First-principles data

Compound	Symmetry	System	Method	Remark	ΔE_f [eV]
B5PAs2Sb2	Imm2	neutral O interstitial, 50-atom cell, from the pure elements	HSE06	doubtful: it includes the strain energy of another functional's geometry	-1.68